formula; symmetry; case; functional; remark; result
zero-bias junction of w-GaN(0001) with N-terminated HfN(111) on both sides; -; tFE = 8 cation layers, HfN (rock salt) strained to the FE, abrupt interfaces, single domain; RPBE on r2SCAN+rVV10 geometries; "the same calculation in r2SCAN+rVV10 missed its lab check; an electrode reconstructed; sensitive to the k-mesh; a band edge is near the Fermi level in r2SCAN+rVV10, so carriers may spill into the film; includes any change in the interface's bonding"; Φn(P away from electrode) − Φn(P toward electrode) -0.34 eV
amorphous In-Ga-Zn-O (In:Ga:Zn = 1:3:2); -; "In atom (neighbours O at 2.08, 2.09, 2.16, 2.18 and 2.45 Å; nearest metal Ga at 3.08 Å; 5.64 Å from the defect) at an O vacancy (charge +1; the missing O was bonded to 1 In, 1 Ga and 1 Zn; nearest metals In at 2.3 Å, Zn at 2.3 Å, Ga at 2.6 Å, Zn at 3.2 Å and Ga at 3.6 Å)"; HSE06 on r2SCAN geometries; "a learned potential made the glass; it may ionize in a larger cell; this form is never the stable one in HSE06"; "s-like net spin within the atom's PAW radius 0.004 electrons; spin-up minus spin-down p occupancy of the atom's PAW sphere 0.000 electrons; on-site d spin population (PAW sphere) 0.000 electrons"
cyclo[CH2CH2CH2CH2CH2]* + * → cyclo[CH2CH2CH2CH2CH]* + H* over Cu(111); -; -; harmonic transition-state theory on RPBE//rev-vdW-DF2; -; "log10 kb (s⁻¹ per site, unit coverages) at 300 °C 9.7; log10 of the reaction probability per incident gas molecule at 300 °C -20.4"
gaseous SbH2(OiPr); -; name: dihydrido(isopropoxo)antimony; r2SCAN-D4//ωB97X-D3(BJ); "not checked against measurements; the ion is at best metastable"; ionization energy (adiabatic) 8.54 eV
Rh(111) (clean surface); -; C atom (bonded to H, 2 C and Ru, and to Rh of the surface) of intact adsorbed Ru(EtCp)2, adsorption density 1.01 nm⁻²; r2SCAN on r2SCAN+rVV10 geometries; partly dissociated, with a bond stretched by over 18%; "net Bader charge of the carbon atom in the ground state -0.16 e; atoms-in-molecules (AIM) charge on C with the core vacancy present and its charge counted -1.22 e; core-hole-induced increase in the adsorbate's Bader electron count (overestimates CT) 0.82"
loss of one H atom from adsorbed CH3CHCH3 to the surface, forming CH3CHCH2* and H*, on Si-terminated TiSi2 (C54) (111); -; -; RPBE//rev-vdW-DF2; -; forward activation barrier from the adsorbed reactant 1.43 eV
hydroxylated monoclinic ZrO2(-111), with 4.5 bridging OH per nm²; -; "tetrakis(dimethylamido)hafnium adsorbed on a full inhibitor layer of butanethiol (bound by BuSH + OH* → C4H9S* + H2O; 3.0 per nm²), 1.33 nm² cell, gas at 10 Pa"; transition-state theory on HSE06-D3(BJ)//r2SCAN+rVV10; "not checked against measurements; with estimated vibrations"; log₁₀ of the equilibrium fractional surface coverage of the undissociated molecule at 250 °C, reactions excluded -5.4
aqueous-phase scission of the Si-O linkage by F⁻ in the Si(CH3)(OH)2-OSi(OH)3 cluster representing a low-κ organosilicate dielectric; -; microsolvated by 3 extra waters, 1 mol/L etchant, associative route; r2SCAN-D4/SMD//B3LYP-D4; this method missed its lab check; "free energy of the pre-reaction complex with respect to the isolated reactants at 25 °C -9.8 kJ/mol; Gibbs free energy change at 25 °C from the separated reactants to transition state 1 (Si-F bond-forming step) 39.9 kJ/mol; ΔG(INT) vs. separated reactants (adduct, 25 °C) 28.9 kJ/mol; Gibbs free energy of TS2 (Si–O bond cleavage) relative to the separated reactants at 25 °C 53.6 kJ/mol; product-complex free energy at 25 °C, referenced to the free reactants 20.6 kJ/mol"
glassy InGaZnO4; -; "Ga atom (neighbours O at 1.85, 1.87 and 1.92 Å; H at 1.60 Å; nearest metal Ga at 2.97 Å; 1.6 Å from the defect) at interstitial H (charge -1; as H on metal; nearest metals Ga at 1.6 Å, Zn at 2.0 Å, Ga at 2.8 Å, In at 3.0 Å and Ga at 3.3 Å)"; LAK ΔSCF on r2SCAN geometries; "not checked against measurements; a learned potential made the glass; usually not the lowest form at this charge; includes a lasting rearrangement of the glass; without the cell's charged background, about 0.2 eV higher per unit of positive charge"; ΔEB(Ga 2p) with respect to the pristine-film Ga average 0.02 eV
MoO2 adsorbed on C-precovered Mo(110) with 7.1 C atoms per nm²; -; 1.12 nm² of surface per periodic cell; rev-vdW-DF2; "the surface itself rearranges; the layer rearranges into a higher form than its reference, and a lower one may exist; the layer has a lower arrangement that the search missed; the search may have missed a lower arrangement of the layer; may include a further rebuilding of the surface"; "minimum Mo-Mo bond length between adsorbate and surface 2.72 Å; shortest interfacial O–Mo bond, adsorbate O to surface Mo 1.89 Å; maximum Mo-O bond length within the adsorbate 1.92 Å"
aqueous Hf-O scission with OH⁻ as the etching species (Hf(OH)3-OHf(OH)3 cluster for HfO2); -; no further explicit waters, etchant at 1 mol/L, hydrolysis; LC-ωPBE-D3(BJ)/SMD//B3LYP-D4; "this method missed its lab check; includes the metal's uptake of water; the metal may hold too few waters; with so few waters the separated reactants lie too high, so the etchant seems too reactive; forms with a further bridge, which can be much lower, were left out"; "free energy of the pre-reaction complex with respect to the isolated reactants at 25 °C -92.5 kJ/mol; ΔGTS relative to the free reactants for Hf–O bond scission at 25 °C 7.7 kJ/mol; product-complex free energy at 25 °C, referenced to the free reactants 3.3 kJ/mol"
gadolinium-doped Hf0.5Zr0.5O2, antipolar orthorhombic phase (Pbca), 12.5% of cation sites doped, 3.12% of oxygen sites vacant as compensation; -; fully relaxed, single Hf14Zr14Gd4O62 SQS; r2SCAN+rVV10; -; cell volume normalised by the number of cation sites 34.30 Å^3
dissociative electron attachment to gas-phase SiOF yielding SiO⁻ + F; -; -; r2SCAN-D4//ωB97X-D3(BJ); not checked against measurements; thermochemical threshold Eth(0 K) 3.60 eV
a-SiO2 with OH coverage of 4.1 nm⁻²; -; "N atom (in C11H24HfN3; bonded to H, 2 C and Hf; donating an H bond to O) of reacted HfCp(NMe2)3 (turned into C11H24HfN3 (with H from the slab, on O)), adsorption density 0.69 nm⁻²"; PBEsol ΔSCF on r2SCAN+rVV10 geometries; "its lab check passed, but had no case like this; one small patch, and a learned potential made the glass; the surface is metastable, as it has a lower form; other products may be lower"; EB(N 1s) (adsorbate-free surface E_vac = 0, calibrated to one experimental line) 405.07 eV
α-Al2O3; -; substitutional Rh on the Al site, spin-polarized, total moment 2 μB at charge state -2 and 1 μB at charge state -3; DD-r2SCAN; one charge is never the lowest (negative U); "charge-state transition level (-3/-2) referenced to the VBM 9.36 eV; charge-state transition level (-3/-2) under the CBM 0.79 eV"
ZrOs; No. 221; -; r2SCAN + Boltzmann transport with electron-phonon scattering; this method missed its lab check on Hall coefficients for a constant mean free path; "ordinary low-field Hall coefficient RH at 295 K (negative for electrons) 12.1 ×10⁻¹⁰ m³/C; phonon-limited μH(295 K) 300 cm2/V·s"
AlN(0001) with 0.75 ML NH2 + 0.25 ML NH3 on the surface Al atoms; -; reaction N-H* + Ru(PhEt)(Et-chd) → N-Ru(PhEt)(Et-chd·H)* (Ru(PhEt)(Et-chd) = (1-ethyl-1,4-cyclohexadiene)(ethylbenzene)ruthenium), 1.00 nm² supercell, gas pressure 10 Pa; transition-state theory on ωB97M-V//r2SCAN+rVV10; "r2SCAN+rVV10 missed its lab check on sticking probabilities; a lower path may exist; crowded by its periodic images; the polar slab has an unscreened field; with estimated vibrations"; log10(k/s⁻¹) from the adsorbed state at 250 °C -19.3
an isolated pair of neutral B and S atoms; -; lowest electronic state found, relative to the separate atoms; scalar-relativistic r2SCAN; not checked against measurements; "interatomic potential at 0.7 Å 91.13 eV; interatomic potential at 0.8 Å 58.52 eV; interatomic potential at 0.9 Å 35.30 eV; interatomic potential at 1 Å 19.01 eV; interatomic potential at 1.1 Å 8.214 eV; interatomic potential at 1.2 Å 1.435 eV"
surface-bound HF on silicon-terminated Mo3Si(110); -; -; optB88-vdW//rev-vdW-DF2; the same calculation in rev-vdW-DF2 missed its lab check; ΔE_ads (negative for stable adsorption) -0.26 eV
non-centrosymmetric orthorhombic ZrO2 (Pca2_1) with a cation-site Y fraction of 12.5%, a compensating O-site vacancy fraction of 3.12% and dopant clustering on adjacent sites; -; stress: 0, cell: Zr28Y4O62, polarization reversal path: lowest found without constraints, formula units switched: 32; DFT (PBEsol); "not checked against measurements; the polar phase is strongly distorted"; ferroelectric switching energy barrier 45.0 meV per formula unit
amorphous In-Ga-Zn-O (In:Ga:Zn = 1:2:1); -; "Zn atom (bonded to 4 O; to 5 O without the defect; 3.82 Å from the defect) at interstitial H (charge +1; as a hydroxyl; nearest metals Ga at 2.4 Å, Ga at 2.4 Å, Zn at 2.4 Å, Ga at 2.7 Å and Zn at 2.8 Å)"; LAK on r2SCAN geometries; "such values missed their lab check; a learned potential made the glass"; zinc-67 quadrupolar coupling C_Q 23.9 MHz
H-covered Si(001)-2×1; -; band of the Ge-H stretch of GeH bonded to Ge and two Si (2 modes per cell) at the reacting site before the step BH3(g) + H* → BH2* + H2(g) (at a surface Ge atom next to Ge), 2.4 nm² cell; r2SCAN+rVV10; -; "harmonic freq. (intensity-weighted avg.) 2073 cm⁻¹; anharmonic wavenumber estimated from a Morse potential 1994 cm⁻¹; harmonic wavenumber after deuteration (H → D) 1476 cm⁻¹"
Ir(211) with adsorbed CH3CHO; -; -; detailed balance with unit sticking on r2SCAN+rVV10//rev-vdW-DF2; the same calculation in rev-vdW-DF2 missed its lab check on binding energies; "log10(kd/s⁻¹) for desorption at 200 °C -2.3; log10(kd/s⁻¹) for desorption at 300 °C 1.2; log10(kd/s⁻¹) for desorption at 400 °C 3.5"
Si-terminated TaSi2(10-12) with one Ta atom 1.2 Å below the surface replaced by Ti; -; -; RPBE on rescaled rev-vdW-DF2 geometries; the same calculation in rev-vdW-DF2 missed its lab check on pure metals; "E_sub (Ti replacing Ta, solid Ti and Ta as references) -0.34 eV; impurity segregation energy, E(this site) − E(same site type 4.2 Å deep) -0.18 eV"